Q: What does PET-MAD-S 1.6 (machine-learned potential) give for hexagonal Tl3ClBr2 (space group P-6m2, hexagonal) (under biaxial strain of +2.4% in the (0001) plane)?
A: The average volume per atom is 37 Å3/atom.

Q: What does PET-OMat-S (machine-learned potential) give for trigonal NbSiC2 (space group P3m1, trigonal) (remark: without LO-TO splitting)?
A: The top zone-centre optical mode is 772 cm⁻¹.